Formula & Symmetry & System & Functional & Remark & Result \\
\hline
SiCl2CH2CHCH2 dissociation into CH2CHCH2 and SiCl2 on the Si-terminated (011) surface of IrSi (lattice axes b < a < c) & - & - & rev-vdW-DF2 & - & C-Si distance in the transition state (breaking bond) 2.45 Å; magnitude of the transition state's imaginary frequency (rigid slab) 196 cm-1; net Bader charge on the adsorbate in the transition state -0.05 e; zero-point correction to the forward barrier -0.01 eV \\
oxidative addition RhCl(PF3)(g) + H2O(g) → RhH(OH)Cl(PF3)(g) & - & - & transition-state theory with Eckart tunneling on ωB97M-V//ωB97X-D3(BJ) & this method missed its lab check on rates; needs a change of spin, so may be far slower; may be far slower at low pressure & log10 of the rate constant in cm³ molecule⁻¹ s⁻¹ (100 °C, singlet path, high-pressure limit) -19.0; log10 of the rate constant in cm³ molecule⁻¹ s⁻¹ (200 °C, singlet path, high-pressure limit) -17.9; log10 of the rate constant in cm³ molecule⁻¹ s⁻¹ (300 °C, singlet path, high-pressure limit) -17.1; log10 of the rate constant in cm³ molecule⁻¹ s⁻¹ (400 °C, singlet path, high-pressure limit) -16.5 \\
amorphous indium-zinc oxide (1:1 In:Zn) & - & O atom (bonded to 2 In and 2 Zn; 2.69 Å from the defect) at an O vacancy (charge 0; the missing O was bonded to 4 In; nearest metals In at 1.7 Å, In at 2.2 Å, In at 2.3 Å, In at 2.6 Å and Zn at 3.1 Å) & HSE06 on r2SCAN geometries & such values missed their lab check; a learned potential made the glass; includes a lasting rearrangement of the glass; the sign means little, as η is near 1 & quadrupole coupling C_Q of ¹⁷O 2.74 MHz \\
heavily doped InGaZnO4 (R3m) in which 3.1×10²¹ scandium atoms per cm³ replace 25% of the zinc atoms & - & crystalline, Ga and Zn in distinct layers, ordered neutral dopants, lattice constants fixed at pristine r2SCAN values, SOC neglected & r²SCAN & not checked against measurements & number of free electrons per dopant 1 \\
amorphous oxide with a metal composition of In:Ga:Zn = 4:2:3 & - & In atom (bonded to 6 O; 3.86 Å from the defect) at an O vacancy holding one H (charge +1; as H on metal; the missing O was bonded to 1 In, 1 Ga and 2 Zn; nearest metals Zn at 1.8 Å, Zn at 2.1 Å, In at 2.5 Å, Ga at 2.9 Å and Zn at 3.4 Å) & LAK on r2SCAN geometries & such values missed their lab check, which had only other elements; a learned potential made the glass & quadrupole coupling C_Q of ¹¹⁵In -187 MHz \\
quartz (SiO2) & P3221 & Fe interstitial defect (Fe_i), charge +2, spin 2, about C1 symmetry, nucleus: O with 2 Si at 1.64 to 1.66 Å, 2.46 Å from the atom with the most spin & HSE06 & - & isotropic ¹⁷O hyperfine coupling a -5.51 MHz; axial ¹⁷O hyperfine coupling b (A∥ = a + 2b) -1.58 MHz; quadrupole coupling eQVzz/h of ¹⁷O -4.88 MHz; field-gradient asymmetry η 0.70; net spin on the atom (in its Voronoi cell) 0.025 electrons; net s spin on the atom (in its PAW sphere) 0.003 electrons \\
aqueous conversion of [Mn(NH3)(OH)(H2O)4]²⁺ (octahedral, quintet) to [Mn(NH3)(OH)(H2O)3]²⁺ (square pyramidal, quintet) & - & mass-balanced with liquid-phase water & LC-ωPBE-D3(BJ)/SMD//B3LYP-D4 with no outer waters & not checked against measurements & standard Gibbs energy change at 25 °C 16.3 kJ/mol \\
the gas-phase reaction Mg(allyl)2 → Mg(allyl) + allyl & - & - & a collision-limit estimate on r2SCAN-D4//PBE0-D3(BJ) & not checked against measurements & log10 of an upper bound on the high-pressure rate constant in s⁻¹ (200 °C) -3.0; log10 of an upper bound on the high-pressure rate constant in s⁻¹ (300 °C) 0.8; log10 of an upper bound on the high-pressure rate constant in s⁻¹ (400 °C) 3.5 \\